Simulation summary

BeZn3Te4 in P3m1
functional: SevenNet-0 (machine-learned potential)
volume: 27.8 Å³/atom

Ba1 Cu3 O6 Sr2 in #12
functional: MACE-MPA-0 (machine-learned potential)
formation energy: -1.79 eV/atom

Ag4 Ba1 Ge2 Si2 Sr1 in #38, +3% (001) biaxial strain
functional: DFT (r2SCAN)
lattice constant a: 6.564 Å
lattice constant b: 6.579 Å
lattice constant c: 10.36 Å
density: 6.371 g/cm³
mean distance to the nearest neighbour: 2.711 Å
shortest distance from Ba to its first shell of neighbours: 3.474 Å

C1 Ti6 Zn2 in #123
functional: hybrid DFT (HSE06)
density of states within about 0.2 eV of the Fermi level: 0.525 states/eV per atom
shear modulus (Hill average): 98.28 GPa
Young's modulus (Hill average): 238.6 GPa
elastic constant C11: 285.4 GPa
elastic constant C12: 72.47 GPa
elastic constant C13: 79.71 GPa